{"compound": "As3 Ga5 N2", "space_group": "No. 160", "method": "r2SCAN", "lowest zone-centre optic mode frequency (negative when imaginary) [1/cm]": 48.92}
{"compound": "Rh2PdAuNi4Ge4", "space_group": "I4mm", "system": "-0.8% biaxial strain in the (001) plane", "method": "HSEsol", "volume per atom [Å³/atom]": 12.8}
{"compound": "MoNiSi2", "space_group": "Cm", "method": "PBEsol", "volume per atom [Å³/atom]": 12.7}
{"compound": "Ag1 Au1 Sc1", "space_group": "No. 107", "method": "BEEF-vdW", "near-Fermi-level density of states (DOS, window half-width ≈ 0.2 eV) [states/eV per atom]": 0.408, "⟨vF⟩ [10⁵ m/s]": 5.158}
{"compound": "Ni4 Sn1 Y1", "space_group": "No. 65", "method": "HISS", "near-Fermi-level density of states (DOS, window half-width ≈ 0.2 eV) [states/eV per atom]": 0.460}
{"compound": "TiMoGeC3", "space_group": "P3m1", "method": "r2SCAN", "volume per atom [Å³/atom]": 12.6}
{"compound": "Ca2 S2 Se2 Sn1", "space_group": "No. 55", "method": "vdW-DF-cx", "volume per atom [Å³/atom]": 24.0}
{"compound": "B4 Sc1 Ti2", "space_group": "No. 71", "method": "HSE06", "volume per atom [Å³/atom]": 10.2}
{"compound": "Co3 Y2 Zn1", "space_group": "No. 166", "method": "PBEsol", "crystal density [g/cm3]": 7.652, "avg. NN distance rNN [angstrom]": 2.647, "a-axis length [angstrom]": 5.103, "c [angstrom]": 12.12, "mean bond length between the Co site and its 6 nearest neighbours [angstrom]": 2.534}
{"compound": "Li2CdI4", "space_group": "P-42m", "system": "+2.4% biaxial strain in the (001) plane, other dimensions held", "method": "r2SCAN", "remark": "without LO-TO splitting", "highest phonon wavenumber at q = 0 (without LO–TO splitting) [1/cm]": 279}
{"compound": "As1 Ga3 In1 P1 Sb2", "space_group": "No. 25", "system": "-2% [001] uniaxial strain", "method": "r2SCAN", "energy difference ΔE with respect to the unstrained lattice [meV atom⁻¹]": 2.232, "σ_uniaxial (tensile > 0) [GPa]": -1.324}
{"compound": "Mg3 P2", "space_group": "No. 164", "method": "PET-OMAD-S (machine-learned potential)", "arithmetic mean of the Voigt and Reuss shear moduli [GPa]": 27.83, "isotropic Young's modulus in the Voigt–Reuss–Hill (VRH) scheme [GPa]": 72.60, "elastic stiffness constant C11 [GPa]": 113.1, "elastic stiffness constant C12 [GPa]": 52.64, "elastic stiffness constant C13 [GPa]": 33.70, "elastic stiffness constant C33 [GPa]": 95.97}
{"compound": "ordered Zr2Ge0.5Si0.5", "space_group": "No. 97", "system": "-4.5% isotropic strain within the (100) plane", "method": "r2SCAN", "near-Fermi-level density of states (DOS, window half-width ≈ 0.2 eV) [states/eV per atom]": 0.415, "energy difference ΔE with respect to the unstrained lattice [meV atom⁻¹]": 74.13, "mean in-plane stress (negative in compression) [GPa]": -14.17}
{"compound": "In1 Mg1 Ni2", "space_group": "No. 123", "method": "PET-OMat-S (machine-learned potential)", "bulk modulus B0 [GPa]": 107}
{"compound": "galena (PbS)", "space_group": "Fm-3m", "method": "DD-RSH-CAM", "theoretical bandgap [eV]": 0.77, "expt.": "band gap 0.41 eV (direct)"}
{"compound": "Cd1 S3 Zn2", "space_group": "No. 119", "system": "+2.25% isotropic strain within the (001) plane", "method": "LDA", "hole effective mass (harmonic mean over directions) [m_0]": 0.322, "energy difference ΔE with respect to the unstrained lattice [meV atom⁻¹]": 5.035, "mean in-plane stress (negative in compression) [GPa]": 1.700}